Calculated properties

r²SCAN+rVV10 predicts that the band of the Al-O stretch of OH bonded to Al and Hf (mixed with the rock of CH2 bonded to Al and C; one mode per cell) at the reacting site after the step O-H* + AlEt3 → O-AlEt2* + C2H6 on hydroxylated m-HfO₂(1̄11) (2.3 terminal OH and 2.3 μ-OH per nm²) (simulation cell of 1.3 nm²) (remark: such values missed their lab check in r2SCAN+rVV10; the product may have lower forms) has a harmonic wavenumber of 615 cm^-1.
r²SCAN molecular dynamics predicts that the recoil ejection of N from the surface of N-modified Mo(100) (10.1 N nm⁻² added to the bare surface) (individual trajectory of nitrogen recoiling perpendicularly outward from the very top of the slab, initial kinetic energy 7.976 eV, 5 N–Mo bonds to the surface, 0 K, 0.79 nm² cell) has a PE gain (t = 5.26 fs) of 1.14 eV, a PE gain (t = 11.23 fs) of 3.25 eV, a PE gain (t = 17.38 fs) of 5.01 eV, a PE gain (t = 27.39 fs) of 6.26 eV, a PE gain (t = 43.31 fs) of 6.73 eV and a PE gain (t = 62.54 fs) of 6.93 eV.
r²SCAN+rVV10 predicts that Ni_4 cluster on clean Si-Co-Si-trilayer-terminated CoSi₂(111) (lowest-energy structure lying parallel to the surface) (remark: the flat form isn't level) has a shortest intracluster Ni–Ni distance of 2.40 Å, a distance to the nearest surface Si atom of 2.24 Å, a Q_Bader of the cluster of -1.02 e, a total Hirshfeld spin moment of the cluster of 1.2 μB and an adhesion energy relative to the free cluster frozen in its supported geometry (positive = bound) of 15.84 eV.
r²SCAN ΔSCF on r²SCAN+rVV10 geometries predicts that a C atom (in a molecule with no bond to the surface; bonded to H, 2 C and Ir; one of 8 alike) of intact adsorbed (1,3-cyclohexadiene)(methylcyclopentadienyl)iridium on hydroxylated α-cristobalite SiO₂(101) (single silanols, 4.9 OH/nm²) (surface concentration Γ = 0.61 nm⁻²) (remark: not checked against measurements) has a core-level C 1s binding-energy shift (relative to C bonded to H, 2 C and Ir in gaseous Ir(MeCp)(chd), a mean over 8 such atoms) of 0.06 eV, an initial-state part of the C 1s shift (relative to C bonded to H, 2 C and Ir in gaseous Ir(MeCp)(chd), a mean over 8 such atoms) of 0.65 eV and a final-state (screening) part of the C 1s shift (relative to C bonded to H, 2 C and Ir in gaseous Ir(MeCp)(chd), a mean over 8 such atoms) of -0.59 eV.
HSE predicts that an O vacancy with added F near the interface of monoclinic HfO2(001) on amorphous SiO2 (0.6 Å into the amorphous SiO2 from interface 1) (remark: one site in one model; a metastable level; this method missed its lab check) has an ε(+1/0) − E_VBM (monoclinic HfO₂) of 5.38 eV.
optB86b-vdW on r²SCAN geometries gives Cd on N's site in Ta2N (P-31m) (the lowest of the inequivalent sites) (remark: not checked against measurements) a solution energy of Cd relative to bulk Cd and N₂ of 10.28 eV.
HSE06-D3(BJ)//r²SCAN+rVV10 predicts that the reaction Sc* + 3 F* + 3 Si(CH3)3(OCH3)(g) → Sc vacancy + Sc(OCH3)3(g) + 3 SiF(CH3)3(g) at a top Sc atom (originally bonded to 6 F) on ScF₃(100) (6-fold coordinated site) (cell area 1.62 nm²) (remark: r2SCAN+rVV10 missed its lab check on which materials etch; includes a rearrangement of the surface; the vacancy's form may be peculiar to r2SCAN+rVV10) has an energy change of the overall reaction per etched atom of 5.06 eV.
HSE06 on r²SCAN+rVV10 geometries gives an α-In2Se3-type monolayer of Al2Se3 in its polar form (the polar form is taken with its fourfold metal below and sixfold above, in an applied vertical field D/ε0, positive upward, atoms held fixed) (remark: not checked against measurements) a calculated band gap under an applied electric field of -2 V/nm of 2.463 eV, a calculated band gap under an applied electric field of 0 V/nm of 2.385 eV and a calculated band gap under an applied electric field of 2 V/nm of 2.303 eV.